DFT results

compound; symmetry; case; theory; remark; result
scandium tantalate; P4̄m2; -; WC; doubtful; electron band mass 0.63 m0
germanium monoselenide; -; two-dimensional crystal; PBE; -; lowest q = 0 optical phonon frequency ν_opt (minus sign if imaginary) 73.71 cm-1
O₆Si₂Sn; C2; -; AM05; -; K0 36 GPa
AlGaIn₂N₄; Cm; -; PET-OMat-S (machine-learned potential); -; formation energy per atom -0.43 eV atom⁻¹